Relaxed structures from a DFT study of these cases:
- a 2-atom Nb cluster on bare GaAs(110)
- a single Nb adatom on bare GaAs(110)
- a 3-atom Nb cluster on bare GaAs(110)
- a 4-atom Nb cluster on bare GaAs(110)
- a 5-atom Nb cluster on bare GaAs(110)
- a 6-atom Nb cluster on bare GaAs(110)

They can include metastable forms and reference structures, such as a clean host or a free molecule. Learned potentials proposed many of the starting structures, and made any amorphous part.

A slab (As30Ga30Nb3, net moment 1 μB), relaxed in r2SCAN+rVV10 with the first 24 atoms held:
63
Lattice="11.9803 0 0 0 11.2952 0 0 0 27" pbc="T T F"
As 1.997 1.584 2
As 5.99 1.584 2
As 9.984 1.584 2
As 1.997 7.231 2
As 5.99 7.231 2
As 9.984 7.231 2
Ga 0 0.396 2.671
Ga 3.993 0.396 2.671
Ga 7.987 0.396 2.671
Ga 0 6.044 2.671
Ga 3.993 6.044 2.671
Ga 7.987 6.044 2.671
Ga 1.997 2.787 4.159
Ga 5.99 2.787 4.159
Ga 9.984 2.787 4.159
As 0 4.21 4.238
As 3.993 4.21 4.238
As 7.987 4.21 4.238
Ga 1.997 8.434 4.159
Ga 5.99 8.434 4.159
Ga 9.984 8.434 4.159
As 0 9.858 4.238
As 3.993 9.858 4.238
As 7.987 9.858 4.238
As 9.945 6.974 6.138
Ga 11.977 0.024 6.232
Ga 7.921 5.611 6.235
Ga 0.033 5.657 6.208
Ga 4.059 5.658 6.22
As 2.043 7.066 6.226
Ga 7.983 11.278 6.229
As 2.009 1.435 6.274
As 5.988 1.423 6.25
As 9.973 1.435 6.251
As 6 7.146 6.269
Ga 3.995 11.281 6.266
As 11.976 4.198 8.144
Ga 9.832 8.297 8.137
As 11.899 9.674 8.052
As 4.059 4.231 8.203
As 7.992 4.177 8.225
Ga 2.028 2.857 8.313
Ga 2.015 8.428 8.264
As 8.006 9.979 8.262
Ga 6.043 2.705 8.375
Ga 10.012 2.742 8.363
Ga 6.011 8.539 8.364
As 3.962 9.959 8.363
Ga 11.937 5.876 9.847
Ga 4.027 6.046 9.785
Ga 7.836 5.955 9.835
Nb 10.217 10.772 9.788
Ga 4.003 0.558 9.988
As 9.914 7.096 10.348
As 1.93 7.143 10.473
As 5.949 7.286 10.523
As 6.042 1.649 10.619
As 2.306 2.158 10.649
Ga 7.894 0.068 10.738
Ga 0.345 0.81 10.725
As 10.025 1.957 10.655
Nb 0.519 9.518 10.662
Nb 10.236 9.335 11.662

A slab (As30Ga30Nb3, net moment 1 μB), relaxed in r2SCAN+rVV10 with the first 24 atoms held:
63
Lattice="11.9803 0 0 0 11.2952 0 0 0 27" pbc="T T F"
As 1.997 1.584 2
As 5.99 1.584 2
As 9.984 1.584 2
As 1.997 7.231 2
As 5.99 7.231 2
As 9.984 7.231 2
Ga 0 0.396 2.671
Ga 3.993 0.396 2.671
Ga 7.987 0.396 2.671
Ga 0 6.044 2.671
Ga 3.993 6.044 2.671
Ga 7.987 6.044 2.671
Ga 1.997 2.787 4.159
Ga 5.99 2.787 4.159
Ga 9.984 2.787 4.159
As 0 4.21 4.238
As 3.993 4.21 4.238
As 7.987 4.21 4.238
Ga 1.997 8.434 4.159
Ga 5.99 8.434 4.159
Ga 9.984 8.434 4.159
As 0 9.858 4.238
As 3.993 9.858 4.238
As 7.987 9.858 4.238
As 5.969 6.933 6.107
Ga 0.003 0.007 6.246
Ga 3.967 0.026 6.233
Ga 7.981 0.014 6.231
As 5.981 1.437 6.244
As 9.987 1.438 6.231
Ga 0.019 5.638 6.247
Ga 8.043 5.62 6.23
As 2.005 7.077 6.243
As 10.01 7.092 6.249
As 1.984 1.469 6.255
Ga 3.945 5.568 6.265
Ga 5.989 8.444 7.93
As 8.013 4.188 8.228
As 7.978 9.91 8.195
As 3.974 9.962 8.23
Ga 6.039 2.736 8.345
Ga 10.015 2.767 8.315
As 4.028 4.197 8.328
As 0.012 4.253 8.277
Ga 2.031 8.479 8.282
Ga 9.952 8.521 8.271
As 0.013 9.905 8.271
Ga 2.016 2.767 8.384
Ga 8.031 6.096 9.677
Ga 0 6.113 9.846
Ga 3.943 6.132 9.8
Ga 0.067 0.457 9.866
Nb 6.106 10.133 10.075
As 6.048 7.338 10.298
As 6.239 1.564 10.509
As 10.186 1.792 10.534
As 1.983 7.341 10.504
As 9.918 7.34 10.477
As 2.033 1.622 10.569
Ga 3.796 11.28 10.567
Ga 8.507 0.166 11.047
Nb 7.62 9.164 11.841
Nb 6.101 11.047 12.312

A slab (As30Ga30Nb3, net moment 1 μB), relaxed in r2SCAN+rVV10 with the first 24 atoms held:
63
Lattice="11.9803 0 0 0 11.2952 0 0 0 27" pbc="T T F"
As 1.997 1.584 2
As 5.99 1.584 2
As 9.984 1.584 2
As 1.997 7.231 2
As 5.99 7.231 2
As 9.984 7.231 2
Ga 0 0.396 2.671
Ga 3.993 0.396 2.671
Ga 7.987 0.396 2.671
Ga 0 6.044 2.671
Ga 3.993 6.044 2.671
Ga 7.987 6.044 2.671
Ga 1.997 2.787 4.159
Ga 5.99 2.787 4.159
Ga 9.984 2.787 4.159
As 0 4.21 4.238
As 3.993 4.21 4.238
As 7.987 4.21 4.238
Ga 1.997 8.434 4.159
Ga 5.99 8.434 4.159
Ga 9.984 8.434 4.159
As 0 9.858 4.238
As 3.993 9.858 4.238
As 7.987 9.858 4.238
As 9.983 6.939 6.095
Ga 3.993 0.018 6.248
Ga 0.037 0.076 6.169
Ga 7.948 0.076 6.169
Ga 0.044 5.588 6.249
Ga 7.942 5.588 6.249
As 2.008 7.073 6.239
As 5.979 7.074 6.24
As 9.983 1.446 6.282
As 2.019 1.495 6.278
As 5.965 1.496 6.279
Ga 3.993 5.618 6.26
As 0.167 9.907 8.107
As 7.818 9.911 8.109
As 3.993 4.223 8.296
As 8 4.246 8.286
As 11.967 4.247 8.286
Ga 9.983 7.693 8.338
Ga 2.104 8.405 8.326
Ga 5.882 8.406 8.328
As 3.993 9.964 8.293
Ga 1.967 2.786 8.437
Ga 6.019 2.786 8.439
Ga 9.983 2.807 8.38
Nb 9.982 10.715 9.145
Ga 8.136 6.142 9.789
Ga 11.829 6.142 9.791
Ga 3.991 6.066 9.898
Ga 3.993 0.476 9.957
Nb 8.701 8.726 10.393
Nb 11.261 8.727 10.393
As 9.983 1.608 10.479
As 1.958 7.285 10.508
As 6.027 7.282 10.508
Ga 0.246 0.044 10.565
Ga 7.742 0.046 10.568
As 2.033 1.686 10.641
As 5.952 1.686 10.643
As 9.981 6.598 11.5

A slab (As30Ga30Nb3, net moment 1 μB), relaxed in r2SCAN+rVV10 with the first 24 atoms held:
63
Lattice="11.9803 0 0 0 11.2952 0 0 0 27" pbc="T T F"
As 1.997 1.584 2
As 5.99 1.584 2
As 9.984 1.584 2
As 1.997 7.231 2
As 5.99 7.231 2
As 9.984 7.231 2
Ga 0 0.396 2.671
Ga 3.993 0.396 2.671
Ga 7.987 0.396 2.671
Ga 0 6.044 2.671
Ga 3.993 6.044 2.671
Ga 7.987 6.044 2.671
Ga 1.997 2.787 4.159
Ga 5.99 2.787 4.159
Ga 9.984 2.787 4.159
As 0 4.21 4.238
As 3.993 4.21 4.238
As 7.987 4.21 4.238
Ga 1.997 8.434 4.159
Ga 5.99 8.434 4.159
Ga 9.984 8.434 4.159
As 0 9.858 4.238
As 3.993 9.858 4.238
As 7.987 9.858 4.238
As 5.96 6.937 6.11
Ga 0 0.005 6.247
Ga 3.967 0.024 6.235
Ga 7.981 0.014 6.231
As 5.98 1.434 6.242
As 9.985 1.439 6.231
Ga 0.011 5.639 6.244
Ga 8.032 5.619 6.23
As 1.996 7.079 6.243
As 10.002 7.087 6.243
As 1.982 1.465 6.251
Ga 3.937 5.57 6.264
Ga 5.989 8.449 7.932
As 8.008 4.188 8.226
As 7.98 9.918 8.203
As 3.967 9.964 8.238
Ga 6.039 2.728 8.345
Ga 10.009 2.77 8.312
As 0.012 4.248 8.27
As 4.031 4.194 8.321
Ga 2.026 8.479 8.283
Ga 9.947 8.516 8.266
As 0.006 9.904 8.274
Ga 2.02 2.767 8.375
Ga 8.025 6.096 9.677
Ga 3.942 6.124 9.802
Ga 11.978 6.105 9.842
Ga 0.058 0.457 9.866
Nb 6.102 10.118 10.075
As 6.043 7.334 10.302
As 6.23 1.571 10.519
As 10.177 1.796 10.531
As 1.979 7.333 10.499
As 9.917 7.336 10.47
Ga 3.796 0 10.573
As 2.022 1.626 10.56
Ga 8.522 0.148 11.059
Nb 7.618 9.155 11.843
Nb 6.093 11.046 12.298

A slab (As30Ga30Nb3, net moment 1 μB), relaxed in PBEsol with the first 24 atoms held:
63
Lattice="11.9803 0 0 0 11.2952 0 0 0 27" pbc="T T F"
As 1.997 1.584 2
As 5.99 1.584 2
As 9.984 1.584 2
As 1.997 7.231 2
As 5.99 7.231 2
As 9.984 7.231 2
Ga 0 0.396 2.671
Ga 3.993 0.396 2.671
Ga 7.987 0.396 2.671
Ga 0 6.044 2.671
Ga 3.993 6.044 2.671
Ga 7.987 6.044 2.671
Ga 1.997 2.787 4.159
Ga 5.99 2.787 4.159
Ga 9.984 2.787 4.159
As 0 4.21 4.238
As 3.993 4.21 4.238
As 7.987 4.21 4.238
Ga 1.997 8.434 4.159
Ga 5.99 8.434 4.159
Ga 9.984 8.434 4.159
As 0 9.858 4.238
As 3.993 9.858 4.238
As 7.987 9.858 4.238
As 9.984 6.924 6.078
Ga 3.993 0.025 6.245
Ga 0.038 0.088 6.165
Ga 7.949 0.088 6.165
As 2.008 7.077 6.242
As 5.979 7.077 6.242
As 2.024 1.508 6.29
As 5.963 1.508 6.29
As 9.984 1.455 6.295
Ga 0.051 5.585 6.257
Ga 3.993 5.618 6.267
Ga 7.936 5.585 6.256
As 0.158 9.893 8.095
As 7.828 9.894 8.095
As 3.993 4.234 8.315
As 8 4.245 8.3
As 11.967 4.245 8.3
Ga 9.984 7.692 8.318
Ga 2.108 8.405 8.334
Ga 5.879 8.405 8.335
As 3.994 9.974 8.293
Ga 9.983 2.8 8.4
Ga 1.973 2.785 8.459
Ga 6.014 2.785 8.459
Nb 9.984 10.729 9.121
Ga 8.135 6.163 9.783
Ga 11.832 6.163 9.784
Ga 3.993 6.11 9.905
Ga 3.993 0.489 9.953
Nb 8.705 8.742 10.356
Nb 11.261 8.742 10.356
Ga 0.242 0.038 10.539
Ga 7.745 0.039 10.538
As 9.983 1.594 10.495
As 1.941 7.327 10.534
As 6.046 7.327 10.534
As 2.029 1.687 10.667
As 5.957 1.687 10.667
As 9.983 6.648 11.482

A slab (As30Ga30Nb3, net moment 1 μB), relaxed in rev-vdW-DF2 with the first 24 atoms held:
63
Lattice="11.9803 0 0 0 11.2952 0 0 0 27" pbc="T T F"
As 1.997 1.584 2
As 5.99 1.584 2
As 9.984 1.584 2
As 1.997 7.231 2
As 5.99 7.231 2
As 9.984 7.231 2
Ga 0 0.396 2.671
Ga 3.993 0.396 2.671
Ga 7.987 0.396 2.671
Ga 0 6.044 2.671
Ga 3.993 6.044 2.671
Ga 7.987 6.044 2.671
Ga 1.997 2.787 4.159
Ga 5.99 2.787 4.159
Ga 9.984 2.787 4.159
As 0 4.21 4.238
As 3.993 4.21 4.238
As 7.987 4.21 4.238
Ga 1.997 8.434 4.159
Ga 5.99 8.434 4.159
Ga 9.984 8.434 4.159
As 0 9.858 4.238
As 3.993 9.858 4.238
As 7.987 9.858 4.238
As 9.984 6.955 6.137
Ga 0.031 0.064 6.208
Ga 7.956 0.064 6.208
Ga 3.993 0.011 6.288
As 2.018 1.504 6.327
As 5.969 1.504 6.327
As 9.984 1.46 6.332
Ga 0.047 5.579 6.296
Ga 3.993 5.612 6.303
Ga 7.94 5.579 6.296
As 2.007 7.09 6.287
As 5.98 7.089 6.287
As 0.134 9.903 8.195
As 7.854 9.903 8.195
As 3.993 4.217 8.366
As 8.003 4.242 8.367
As 11.964 4.242 8.367
Ga 9.984 7.711 8.409
Ga 2.106 8.4 8.425
Ga 5.881 8.4 8.425
As 3.993 9.995 8.381
Ga 1.964 2.76 8.54
Ga 6.023 2.761 8.54
Ga 9.984 2.769 8.497
Nb 9.984 10.752 9.293
Ga 8.132 6.131 9.921
Ga 11.836 6.131 9.921
Ga 3.994 6.049 10.037
Ga 3.993 0.493 10.113
Nb 8.703 8.727 10.493
Nb 11.265 8.727 10.494
As 9.984 1.632 10.66
As 1.957 7.331 10.662
As 6.03 7.331 10.662
Ga 0.261 0.021 10.765
Ga 7.726 0.021 10.765
As 2.026 1.733 10.811
As 5.961 1.733 10.811
As 9.984 6.614 11.651

A slab (As30Ga30Nb3, net moment 1 μB), relaxed in PBEsol with the first 24 atoms held:
63
Lattice="11.9803 0 0 0 11.2952 0 0 0 27" pbc="T T F"
As 1.997 1.584 2
As 5.99 1.584 2
As 9.984 1.584 2
As 1.997 7.231 2
As 5.99 7.231 2
As 9.984 7.231 2
Ga 0 0.396 2.671
Ga 3.993 0.396 2.671
Ga 7.987 0.396 2.671
Ga 0 6.044 2.671
Ga 3.993 6.044 2.671
Ga 7.987 6.044 2.671
Ga 1.997 2.787 4.159
Ga 5.99 2.787 4.159
Ga 9.984 2.787 4.159
As 0 4.21 4.238
As 3.993 4.21 4.238
As 7.987 4.21 4.238
Ga 1.997 8.434 4.159
Ga 5.99 8.434 4.159
Ga 9.984 8.434 4.159
As 0 9.858 4.238
As 3.993 9.858 4.238
As 7.987 9.858 4.238
As 5.962 6.927 6.104
Ga 0.002 0.009 6.247
Ga 3.956 0.025 6.239
Ga 7.981 0.023 6.229
As 5.973 1.432 6.238
As 9.988 1.445 6.231
Ga 8.041 5.615 6.241
As 2.004 7.081 6.248
As 10.009 7.091 6.249
As 1.977 1.479 6.263
Ga 0.019 5.639 6.252
Ga 3.937 5.559 6.276
Ga 5.977 8.457 7.917
As 8.01 4.176 8.238
As 7.991 9.932 8.218
Ga 10.024 2.769 8.316
As 4.033 4.186 8.342
As 0.013 4.263 8.295
Ga 2.038 8.473 8.292
Ga 9.956 8.519 8.273
As 0.019 9.902 8.271
As 3.962 9.987 8.264
Ga 6.042 2.707 8.351
Ga 2.015 2.764 8.405
Ga 8 6.14 9.633
Ga 3.916 6.15 9.791
Ga 0.084 0.462 9.854
Ga 11.954 6.145 9.861
Nb 6.103 10.102 10.04
As 6.022 7.374 10.302
As 6.271 1.56 10.543
As 10.193 1.795 10.537
As 1.965 7.368 10.527
As 9.871 7.386 10.494
Ga 3.839 0.023 10.624
As 2.035 1.632 10.604
Ga 8.584 0.07 10.985
Nb 7.66 9.08 11.747
Nb 6.177 11.005 12.258

A slab (As30Ga30Nb3, net moment 1 μB), relaxed in rev-vdW-DF2 with the first 24 atoms held:
63
Lattice="11.9803 0 0 0 11.2952 0 0 0 27" pbc="T T F"
As 1.997 1.584 2
As 5.99 1.584 2
As 9.984 1.584 2
As 1.997 7.231 2
As 5.99 7.231 2
As 9.984 7.231 2
Ga 0 0.396 2.671
Ga 3.993 0.396 2.671
Ga 7.987 0.396 2.671
Ga 0 6.044 2.671
Ga 3.993 6.044 2.671
Ga 7.987 6.044 2.671
Ga 1.997 2.787 4.159
Ga 5.99 2.787 4.159
Ga 9.984 2.787 4.159
As 0 4.21 4.238
As 3.993 4.21 4.238
As 7.987 4.21 4.238
Ga 1.997 8.434 4.159
Ga 5.99 8.434 4.159
Ga 9.984 8.434 4.159
As 0 9.858 4.238
As 3.993 9.858 4.238
As 7.987 9.858 4.238
As 5.963 6.946 6.152
Ga 3.96 0.005 6.282
Ga 7.978 0.005 6.263
As 5.972 1.437 6.277
As 9.986 1.445 6.268
As 1.98 1.478 6.299
Ga 0.015 5.633 6.292
Ga 3.939 5.551 6.316
Ga 8.038 5.609 6.273
As 2.004 7.092 6.294
As 10.005 7.106 6.293
Ga 0.003 11.287 6.291
Ga 5.994 8.463 8.007
As 7.995 4.171 8.29
As 7.99 9.968 8.306
Ga 10.005 2.745 8.398
As 4.042 4.182 8.409
As 0.004 4.257 8.356
Ga 2.042 8.466 8.387
Ga 9.946 8.514 8.366
As 0.017 9.916 8.363
As 3.976 9.998 8.356
Ga 6.042 2.657 8.458
Ga 2.016 2.754 8.476
Ga 8.01 6.084 9.786
Ga 3.91 6.109 9.946
Ga 0.065 0.47 10.008
Ga 11.954 6.106 9.998
Nb 6.127 10.137 10.177
As 6.023 7.356 10.43
As 9.873 7.38 10.629
As 2.031 1.671 10.731
As 10.174 1.845 10.682
As 1.962 7.371 10.665
Ga 3.805 0.007 10.782
As 6.277 1.645 10.752
Ga 8.637 0.056 11.264
Nb 7.606 9.087 11.941
Nb 6.114 11.041 12.42

A slab (As30Ga30Nb4, net moment 2 μB), relaxed in r2SCAN+rVV10 with the first 24 atoms held:
64
Lattice="11.9803 0 0 0 11.2952 0 0 0 27" pbc="T T F"
As 1.997 1.584 2
As 5.99 1.584 2
As 9.984 1.584 2
As 1.997 7.231 2
As 5.99 7.231 2
As 9.984 7.231 2
Ga 0 0.396 2.671
Ga 3.993 0.396 2.671
Ga 7.987 0.396 2.671
Ga 0 6.044 2.671
Ga 3.993 6.044 2.671
Ga 7.987 6.044 2.671
Ga 1.997 2.787 4.159
Ga 5.99 2.787 4.159
Ga 9.984 2.787 4.159
As 0 4.21 4.238
As 3.993 4.21 4.238
As 7.987 4.21 4.238
Ga 1.997 8.434 4.159
Ga 5.99 8.434 4.159
Ga 9.984 8.434 4.159
As 0 9.858 4.238
As 3.993 9.858 4.238
As 7.987 9.858 4.238
Ga 4.017 0.122 6.124
Ga 11.962 0.116 6.128
Ga 7.989 0 6.244
As 2.001 7.033 6.157
As 5.988 7.002 6.198
As 9.991 7.003 6.201
As 1.998 1.478 6.268
As 6.03 1.487 6.261
As 9.951 1.488 6.262
Ga 0.005 5.549 6.348
Ga 3.996 5.548 6.347
Ga 7.99 5.578 6.272
Ga 1.995 8.78 7.893
As 4.128 10 8.095
As 11.835 9.996 8.098
Ga 6.014 8.405 8.179
Ga 9.948 8.404 8.183
As 7.983 9.87 8.24
As 7.996 4.185 8.323
Ga 1.992 2.698 8.447
Ga 5.946 2.731 8.438
Ga 10.041 2.736 8.427
As 0.018 4.199 8.445
As 3.982 4.185 8.438
As 1.99 6.715 9.283
Ga 7.994 6.127 9.779
Ga 7.984 0.369 9.899
Ga 4.063 11.282 10.242
Nb 0.381 8.489 10.305
Nb 3.603 8.495 10.32
Ga 11.893 11.281 10.257
As 5.928 7.231 10.382
As 10.039 7.25 10.399
As 1.991 1.327 10.561
As 5.969 1.485 10.571
As 9.998 1.505 10.561
Ga 3.922 5.524 10.647
Ga 0.078 5.503 10.695
Nb 1.993 10.056 11.654
Nb 1.997 7.084 11.845

A slab (As30Ga30Nb4), relaxed in r2SCAN+rVV10 with the first 24 atoms held:
64
Lattice="11.9803 0 0 0 11.2952 0 0 0 27" pbc="T T F"
As 1.997 1.584 2
As 5.99 1.584 2
As 9.984 1.584 2
As 1.997 7.231 2
As 5.99 7.231 2
As 9.984 7.231 2
Ga 0 0.396 2.671
Ga 3.993 0.396 2.671
Ga 7.987 0.396 2.671
Ga 0 6.044 2.671
Ga 3.993 6.044 2.671
Ga 7.987 6.044 2.671
Ga 1.997 2.787 4.159
Ga 5.99 2.787 4.159
Ga 9.984 2.787 4.159
As 0 4.21 4.238
As 3.993 4.21 4.238
As 7.987 4.21 4.238
Ga 1.997 8.434 4.159
Ga 5.99 8.434 4.159
Ga 9.984 8.434 4.159
As 0 9.858 4.238
As 3.993 9.858 4.238
As 7.987 9.858 4.238
As 2.052 6.946 6.13
As 9.927 6.949 6.133
Ga 4.019 0.026 6.233
Ga 7.96 0.026 6.234
Ga -0.001 0.114 6.193
As 2.045 1.472 6.23
As 9.933 1.473 6.232
Ga 11.979 5.616 6.233
As 5.989 1.49 6.309
Ga 4.074 5.555 6.292
Ga 7.905 5.555 6.292
As 5.99 7.098 6.279
As 0.002 9.691 7.945
Ga 2.12 8.36 8.05
Ga 9.863 8.361 8.053
As 11.978 4.248 8.255
Ga 5.988 8.54 8.32
As 3.958 9.972 8.263
As 8.019 9.97 8.262
Ga 1.981 2.758 8.379
Ga 9.997 2.756 8.382
As 4.015 4.218 8.396
As 7.963 4.216 8.395
Ga 5.989 2.627 8.579
Ga 0.003 1.105 8.982
Ga 11.979 6.243 9.554
Ga 4.051 6.18 9.86
Ga 7.924 6.178 9.86
Nb 1.484 10.215 10.124
Nb 10.497 10.214 10.122
As 1.919 7.427 10.42
As 10.058 7.424 10.421
As 2.162 1.562 10.64
As 9.818 1.56 10.641
As 5.989 7.44 10.561
Ga 4.038 11.137 10.587
Ga 7.942 11.142 10.581
As 5.989 1.337 10.723
Nb 0.001 0.489 11.667
Nb 11.978 9.059 11.862

A slab (As30Ga30Nb4, net moment 2 μB), relaxed in r2SCAN+rVV10 with the first 24 atoms held:
64
Lattice="11.9803 0 0 0 11.2952 0 0 0 27" pbc="T T F"
As 1.997 1.584 2
As 5.99 1.584 2
As 9.984 1.584 2
As 1.997 7.231 2
As 5.99 7.231 2
As 9.984 7.231 2
Ga 0 0.396 2.671
Ga 3.993 0.396 2.671
Ga 7.987 0.396 2.671
Ga 0 6.044 2.671
Ga 3.993 6.044 2.671
Ga 7.987 6.044 2.671
Ga 1.997 2.787 4.159
Ga 5.99 2.787 4.159
Ga 9.984 2.787 4.159
As 0 4.21 4.238
As 3.993 4.21 4.238
As 7.987 4.21 4.238
Ga 1.997 8.434 4.159
Ga 5.99 8.434 4.159
Ga 9.984 8.434 4.159
As 0 9.858 4.238
As 3.993 9.858 4.238
As 7.987 9.858 4.238
As 5.929 6.953 6.128
As 10.043 6.954 6.128
Ga 0.018 0.034 6.231
Ga 3.973 0.033 6.231
Ga 7.988 0.087 6.198
As 5.956 1.472 6.242
As 10.017 1.477 6.247
Ga 7.986 5.63 6.227
As 1.996 1.486 6.297
Ga 0.081 5.562 6.285
Ga 3.916 5.555 6.291
As 1.999 7.101 6.28
As 7.984 9.679 7.961
Ga 5.868 8.364 8.051
Ga 10.105 8.368 8.05
As 7.988 4.292 8.264
Ga 1.992 8.543 8.323
As 4.025 9.974 8.258
As 11.944 9.98 8.259
Ga 6.042 2.747 8.399
Ga 9.951 2.772 8.4
As 0.019 4.21 8.374
As 3.99 4.196 8.381
Ga 1.998 2.64 8.544
Ga 7.995 1.1 9.08
Ga 7.988 6.292 9.556
Ga 3.913 6.138 9.856
Ga 0.076 6.15 9.851
Nb 6.512 10.199 10.158
Nb 9.463 10.207 10.151
As 6.021 7.41 10.409
As 9.947 7.419 10.414
Ga 3.964 11.222 10.521
As 1.998 7.425 10.557
Ga 0.022 11.19 10.557
As 1.988 1.384 10.695
As 5.921 1.563 10.693
As 10.063 1.576 10.665
Nb 7.996 0.322 11.766
Nb 7.967 8.897 11.87

A slab (As30Ga30Nb4, net moment 2 μB), relaxed in r2SCAN+rVV10 with the first 24 atoms held:
64
Lattice="11.9803 0 0 0 11.2952 0 0 0 27" pbc="T T F"
As 1.997 1.584 2
As 5.99 1.584 2
As 9.984 1.584 2
As 1.997 7.231 2
As 5.99 7.231 2
As 9.984 7.231 2
Ga 0 0.396 2.671
Ga 3.993 0.396 2.671
Ga 7.987 0.396 2.671
Ga 0 6.044 2.671
Ga 3.993 6.044 2.671
Ga 7.987 6.044 2.671
Ga 1.997 2.787 4.159
Ga 5.99 2.787 4.159
Ga 9.984 2.787 4.159
As 0 4.21 4.238
As 3.993 4.21 4.238
As 7.987 4.21 4.238
Ga 1.997 8.434 4.159
Ga 5.99 8.434 4.159
Ga 9.984 8.434 4.159
As 0 9.858 4.238
As 3.993 9.858 4.238
As 7.987 9.858 4.238
As 2.001 1.311 6.14
As 9.973 1.312 6.14
Ga 4.012 5.661 6.241
Ga 7.964 5.664 6.24
Ga 11.978 5.739 6.178
As 2.019 7.1 6.221
As 9.958 7.102 6.222
As 5.987 1.445 6.253
As 5.987 7.106 6.266
Ga 4.061 11.223 6.282
Ga 7.913 11.224 6.281
Ga 11.977 11.202 6.302
Ga 2.087 2.811 7.982
Ga 9.89 2.812 7.98
As 7.99 4.308 8.249
As 11.978 4.328 8.174
Ga 5.986 2.86 8.294
As 3.985 4.311 8.253
Ga 1.948 8.421 8.302
Ga 10.03 8.415 8.307
As 4.033 9.778 8.299
As 7.947 9.775 8.295
As 11.978 9.899 8.352
Ga 5.989 8.186 8.53
Ga 4.138 0.397 9.758
Ga 7.844 0.394 9.755
As 2.061 1.626 10.2
As 9.92 1.625 10.195
Nb 1.609 4.238 10.291
Nb 10.37 4.239 10.291
As 2.216 7.271 10.436
As 9.767 7.268 10.445
As 5.992 1.694 10.517
Ga 4.022 5.417 10.632
Ga 7.951 5.419 10.623
Ga 0.002 6.547 10.553
Ga 0.001 11.013 10.634
As 5.987 6.944 10.7
Nb 11.978 2.225 11.648
Nb 11.977 4.579 12.359

A slab (As30Ga30Nb4), relaxed in r2SCAN+rVV10 with the first 24 atoms held:
64
Lattice="11.9803 0 0 0 11.2952 0 0 0 27" pbc="T T F"
As 1.997 1.584 2
As 5.99 1.584 2
As 9.984 1.584 2
As 1.997 7.231 2
As 5.99 7.231 2
As 9.984 7.231 2
Ga 0 0.396 2.671
Ga 3.993 0.396 2.671
Ga 7.987 0.396 2.671
Ga 0 6.044 2.671
Ga 3.993 6.044 2.671
Ga 7.987 6.044 2.671
Ga 1.997 2.787 4.159
Ga 5.99 2.787 4.159
Ga 9.984 2.787 4.159
As 0 4.21 4.238
As 3.993 4.21 4.238
As 7.987 4.21 4.238
Ga 1.997 8.434 4.159
Ga 5.99 8.434 4.159
Ga 9.984 8.434 4.159
As 0 9.858 4.238
As 3.993 9.858 4.238
As 7.987 9.858 4.238
Ga 3.947 5.732 6.134
Ga 8.033 5.731 6.136
As 5.99 1.355 6.173
Ga 3.987 11.251 6.239
Ga 7.993 11.25 6.239
As 2.002 1.427 6.253
As 9.978 1.427 6.253
Ga 0 5.651 6.255
As 1.96 7.143 6.251
As 5.99 7.075 6.282
As 10.02 7.143 6.252
Ga 0 11.264 6.25
As 3.604 4.547 8.211
As 8.38 4.543 8.21
As 0.002 4.35 8.345
As 3.971 9.825 8.257
As 8.01 9.825 8.257
As 0 9.945 8.301
Ga 1.834 2.712 8.367
Ga 10.154 2.707 8.37
Ga 1.952 8.441 8.396
Ga 5.99 8.436 8.364
Ga 10.028 8.441 8.396
Ga 5.99 1.927 8.517
Nb 5.992 5.092 8.978
Ga 0 0.858 9.421
Ga 4.086 0.501 9.614
Ga 7.892 0.499 9.615
Ga 0.002 6.226 9.945
Nb 4.319 3.083 10.217
Nb 7.663 3.082 10.217
As 5.992 7.23 10.505
As 2.102 1.597 10.618
As 9.876 1.595 10.62
Ga 3.546 5.706 10.639
Ga 8.438 5.704 10.64
As 1.919 7.472 10.649
As 10.064 7.471 10.649
Nb 5.991 4.77 11.488
As 5.991 2.087 11.865

A slab (As30Ga30Nb4), relaxed in PBEsol with the first 24 atoms held:
64
Lattice="11.9803 0 0 0 11.2952 0 0 0 27" pbc="T T F"
As 1.997 1.584 2
As 5.99 1.584 2
As 9.984 1.584 2
As 1.997 7.231 2
As 5.99 7.231 2
As 9.984 7.231 2
Ga 0 0.396 2.671
Ga 3.993 0.396 2.671
Ga 7.987 0.396 2.671
Ga 0 6.044 2.671
Ga 3.993 6.044 2.671
Ga 7.987 6.044 2.671
Ga 1.997 2.787 4.159
Ga 5.99 2.787 4.159
Ga 9.984 2.787 4.159
As 0 4.21 4.238
As 3.993 4.21 4.238
As 7.987 4.21 4.238
Ga 1.997 8.434 4.159
Ga 5.99 8.434 4.159
Ga 9.984 8.434 4.159
As 0 9.858 4.238
As 3.993 9.858 4.238
As 7.987 9.858 4.238
As 2.044 6.93 6.134
As 9.937 6.93 6.134
Ga 4.018 0.042 6.221
Ga 7.961 0.042 6.22
Ga 0 0.137 6.167
As 2.05 1.494 6.245
As 9.93 1.494 6.245
As 5.99 1.505 6.319
Ga 0 5.572 6.272
Ga 4.083 5.559 6.295
Ga 7.897 5.559 6.295
As 5.99 7.112 6.28
As 0 9.686 7.904
Ga 2.125 8.331 8.066
Ga 9.855 8.331 8.066
As 3.949 9.977 8.244
As 8.031 9.977 8.244
As 0 4.22 8.328
Ga 5.99 8.552 8.325
Ga 2.042 2.79 8.402
Ga 9.939 2.79 8.402
As 4.05 4.257 8.421
As 7.931 4.257 8.421
Ga 5.99 2.619 8.608
Ga 0 1.105 8.877
Ga 0 6.328 9.52
Ga 4.041 6.279 9.852
Ga 7.939 6.279 9.852
Nb 1.501 10.236 10.022
Nb 10.479 10.236 10.022
As 1.9 7.526 10.479
As 10.08 7.525 10.479
As 2.214 1.53 10.611
As 9.766 1.53 10.611
As 5.99 7.521 10.588
Ga 4.057 11.096 10.553
Ga 7.923 11.096 10.553
As 5.99 1.31 10.754
Nb 0 0.555 11.548
Nb -0.001 9.188 11.795
